Calculated properties

compound; case; theory; r(Ge–F) (newly formed bond, product) [angstrom]; r(Ge–H) (newly formed bond, product) [angstrom]
Ge(111), with one H on each top Ge atom; etch step (*Ge)3GeF + HF(g) + NH3(g) → (*Ge)2GeF2 + *GeH + NH3(g) (HF breaking the Ge-Ge back bond, with NH3 as the proton's relay), 1.25 nm² cell; r²SCAN+rVV10; 1.76; 1.54